First-principles data

compound & space group & system & method & remark & result \\
\hline
RuPb2 & I4/mcm & - & HSE06 & - & B_0 104 GPa \\
V3B4 & Immm & (010) surface, 6.0 Å film & PBEsol & - & vacuum work function 4.66 eV \\
Ag₇In₂Sn & #8 & - & PET-OMat-S (machine-learned potential) & - & shear modulus (VRH average) 13.21 GPa; VRH Young's modulus 37.25 GPa; frequency of the highest optical mode at Γ in the computed cell 131.6 cm⁻¹; enthalpy of mixing ΔH_mix from the C2/m end members Ag₇Sn₃ and Ag₇In₃ 1.358 meV per atom; ν_H 0.409; longitudinal wave velocity of the polycrystalline aggregate 3.037 km s⁻¹ \\
Sc₅SiS₄ & #87 & (110) surface, thickness t = 5.8 Å & r2SCAN & - & E_surf 0.92 J/m^2 \\
Pd₈In₂Bi & #65 & cadmium substitutional on indium, sublattice concentration 1/6 & BEEF-vdW & - & DOS within ~0.4 eV of E_F 0.475 states/eV per atom \\
Sb2Se2Te & R3m & Si substituting for Te, 1 in 7 & LDA & - & energy of substitution 1.80 eV \\
NaN₃ & #166 & (101̄0) surface, thickness t = 10.5 Å & r2SCAN & - & E_surf 0.48 J/m^2 \\
Fe₃Al₂ & #43 & - & HSE06 & - & theoretical bandgap 0.00 eV \\
Ba4PdCuZn2 & P-6m2 & (11-20) surface, 11.2 Å film & PBEsol & - & DOS within ~0.2 eV of E_F 0.899 states/eV per atom \\
In₃Al₃N₄P₂ & #1 & neutral aluminum vacancy (site 2 of 3), relative to the pure elements, supercell of 24 atoms & LDA & doubtful: it includes the strain energy of another functional's geometry & E_form 3.44 eV \\
Nb₅IrRh₄ & #123 & (110) surface, thickness t = 4.0 Å & HSE06 & - & vacuum work function 4.23 eV \\
LaAuO & R-3m & (11-20) surface, 4.1 Å film & MACE-MPA-0 (machine-learned potential) & - & E_surf 0.68 J/m^2 \\
KBaSb & #216 & - & LDA & doubtful: it includes the strain energy of another functional's geometry & enthalpy of formation -0.78 eV atom⁻¹ \\
Ir₃PtAl₄ & #123 & neutral platinum vacancy, relative to the pure elements, supercell of 32 atoms & HSE06 & doubtful: it includes the strain energy of another functional's geometry & E_form 2.03 eV \\
NaAgF₂ & #12 & (100) surface, thickness t = 10.9 Å & PBEsol & - & theoretical E_g (direct) 2.247 eV \\
MgMnSn₄ & #69 & iron substitutional on manganese, sublattice concentration 1/4 & PBEsol & - & a 9.473 Å; lattice parameter b 9.468 Å; unit-cell edge length c 11.25 Å; average distance from the dopant site to its 10 nearest neighbors 2.796 Å; change in cell volume per atom -1.614 % \\
Bi₄Ta₂O₁₁ & #2 & germanium substitutional on bismuth (site 3 of 4), sublattice concentration 1/8 & HSE06 & - & theoretical E_LUMO − E_HOMO 2.005 eV; net spin magnetisation per cell 1 μ_B; largest atomic spin magnetic moment 0.193 μ_B \\
TiMo₃C₂N₂ & #156 & neutral titanium-on-molybdenum antisite (site 1 of 3), cell size N_atoms = 32 & PBEsol & - & DOS within ~0.4 eV of E_F 0.461 states/eV per atom; spin polarization near the Fermi level -0.87 %; net spin magnetisation per cell 1.625 μ_B; largest atomic spin magnetic moment 0.221 μ_B \\
La₂AuGe & #123 & - & PBEsol & - & enthalpy of formation -0.74 eV atom⁻¹ \\
Sr2Ag5Zn5 & Pmmm & - & r2SCAN & - & a 4.476 Å; lattice parameter b 5.448 Å; unit-cell edge length c 9.792 Å \\
MoVTe₄ & #8 & two-dimensional crystal, 3L & HISS+SOC & doubtful & vacuum work function 5.12 eV \\
ScZrRuCo & #99 & hafnium substitutional on scandium, sublattice concentration 1/8 & PET-OMat-S (machine-learned potential) & - & energy of substitution -0.21 eV \\
Ta₂RuFe₃ & #194 & neutral iron vacancy, relative to the pure elements, supercell of 36 atoms & PBEsol & doubtful & E_form 2.20 eV \\
NbCo & Pnma & (010) surface, 7.9 Å film & PBEsol & - & E_surf 2.77 J/m^2 \\
CsVSSe2 & P-1 & (010) surface, 13.1 Å film & r2SCAN & - & E_surf 0.29 J/m^2 \\
In₂Sb₄Te₉ & #8 & two-dimensional crystal, 2L & vdW-DF & - & theoretical bandgap 0.38 eV \\
CoNi3Pt4Se16 & P1 & - & PBEsol & doubtful: it includes the strain energy of another functional's geometry & enthalpy of mixing ΔH_mix from the P1 end members CoPtSe₄ and NiPtSe₄ -2.461 meV per atom \\
CdSbI & P21/m & sheet, 1 layer & rVV10 & - & ionisation energy 5.19 eV \\
RbMgSb & P4/nmm & - & WC & - & conduction-band effective mass 0.11 m0 \\
RuCo₆Cu₅ & #6 & neutral copper vacancy (next to 5 Co and 7 Cu), cell size N_atoms = 48 & r2SCAN & - & DOS within ~0.4 eV of E_F 0.714 states/eV per atom; spin polarization near the Fermi level -51.10 %; net spin magnetisation per cell 45.67 μ_B; largest atomic spin magnetic moment 1.982 μ_B \\
Cd₇HgS₄Se₄ & #1 & neutral selenium vacancy (site 2 of 4), relative to the pure elements, supercell of 32 atoms & HSE06 & doubtful: it includes the strain energy of another functional's geometry & E_form 3.06 eV \\
MnRh₆Al₅ & #65 & (010) surface, thickness t = 18.9 Å & HSE06 & - & vacuum work function 4.72 eV \\